- PF3 (trifluorophosphine) (P213, No. 198): BSE on r²SCAN P K-edge linear dichroism 0.00 Mb, BSE core-exciton binding energy of the first P K-edge peak 6.9 eV
- PdIn (P6/mmm, No. 191): r²SCAN+rVV10 shear modulus G 48 GPa, Young's modulus of elasticity 127 GPa
- AgGa2Si2As5 (Imm2, No. 44), temperature: 300, grain: 50: Boltzmann equation in PET-MAD, on a structure that the potential relaxed and DFT didn't mean LTC in 50 nm grains at room temperature from Boltzmann transport calculations using a machine-learned force field 2.69 W/(m·K)
- Rb2LiSi4As5Te2 (Cmc21, No. 36): LDA heat of formation -0.31 eV atom⁻¹
- Ag2CdGeTe4 (I-4, No. 82), temperature: 900, bands: hse06, carriers: holes, doping: 19: AMSET without the carriers' screening of phonons (r²SCAN's bands fitted to HSE06's, with spin-orbit coupling) polar optical phonon scattering rate of holes in the pure crystal at 900 K 74.5 per ps, AMSET-predicted Seebeck coefficient α at n_h = 10¹⁹ cm⁻³ and T = 900 K 406 μV K⁻¹
- ordered Cd0.75Zn0.25Ge0.5Si0.5As2 (P-4, No. 81): r²SCAN+rVV10 heat of formation -0.17 eV atom⁻¹
- K2Li4Lu4O9 (C2/m), (001) surface: r2SCAN surface energy σ 0.81 J/m²
- YIn11N12 (Cm): r²SCAN+rVV10 crystal density 6.72 g/cm^3, energy above the convex hull of competing phases 28 meV/atom, cohesive energy 4.07 eV atom⁻¹
- V2O5 (Pnma): r²SCAN+rVV10 shear modulus G 36 GPa, Young's modulus of elasticity 88 GPa
- Ba6HgMn4O15 (R32), temperature: 300: Boltzmann equation in PET-OMat, on a structure that the potential relaxed and DFT didn't mean lattice thermal conductivity κ_L at room temperature (BTE, machine learning potential) 1.15 W/(m·K), lattice thermal conductivity along the most conductive direction at room temperature from the Boltzmann transport equation with a machine-learned potential 1.57 W/(m·K), lattice contribution to the thermal conductivity at room temperature, minimized over direction (Boltzmann equation, ML interatomic potential) 0.94 W/(m·K), κ_L anisotropy (max/min) at room temperature from the phonon BTE with an ML potential 1.67, average isotopically pure lattice thermal conductivity at room temperature (BTE, machine-learning potential) 1.15 W/(m·K), mean ratio of phonon linewidth to phonon frequency at room temperature from the Boltzmann equation with MLIP force constants 5.04 %
- Li3Cu3SeS2 (Cmcm): r²SCAN+rVV10 theoretical VBM–CBM gap 1.22 eV
- KTlGa2Te3 (C2/m, No. 12): r²SCAN+rVV10 theoretical VBM–CBM gap 0.78 eV
- (110)-oriented Fe8NiRh3 surface (P4/mmm, No. 123): r2SCAN surface energy σ 2.45 J/m²
- MnCu3 (P63/mmc, No. 194): r²SCAN, Reuss's bound at 300 K Reuss bulk modulus K_R at room temperature (r2SCAN) 126.5 GPa
- ZnBeSiTe4 (I-4, No. 82): HSE06 theoretical VBM–CBM gap 1.77 eV
- Li4Ag3Sb2 (P3m1): r2SCAN crystal density 6.08 g/cm^3, cohesive energy 2.65 eV atom⁻¹, density of states at the Fermi level 0.095 per eV per atom
- Cr2SiO5 (I41/amd): r2SCAN volume per atom 10.8 A^3/atom
- LiMgAsS4 (I-4, No. 82): HSE06 theoretical min. direct gap 3.45 eV
- Mg2ZrS3 (P-3m1, No. 164): r²SCAN+rVV10 bulk modulus B 99 GPa
- Ti2CoRu2IrAl2 (R3m, No. 160): PBEsol net spin moment 0.00 μB/atom
- ordered InSb0.125P0.875 (P3m1, No. 156): r²SCAN+rVV10 net spin moment 0.00 μB/atom
- SrBeI4 (Pnma, No. 62), temperature: 300: Boltzmann equation in r²SCAN+rVV10 average lattice thermal conductivity at room temperature (r2SCAN+rVV10) 0.30 W/(m·K), worst-direction phonon thermal conductivity k_ph at room temperature (Boltzmann transport, r2SCAN) 0.28 W/(m·K), lattice thermal conductivity anisotropy ratio κ_max/κ_min at room temperature (BTE, r2SCAN) 1.20, average relative linewidth ⟨Γ/ω⟩ at room temperature from the r2SCAN phonon Boltzmann equation 7.92 %, r2SCAN BTE coherent share of κ_lat at room temperature 45.81 %
- Sb2S5 (antimony(V) sulfide) (P21/c, No. 14): at 0 K, the Pockels tensor largest linear electro-optic coefficient at constant strain 0.00 pm/V, clamped n³r/ε in the optimal direction (ε parallel to the applied field) 0.00 pm/V, largest n³r at constant strain 0.00 pm/V
- delafossite AgAlO2 (R-3m): r2SCAN net spin moment 0.00 μB/atom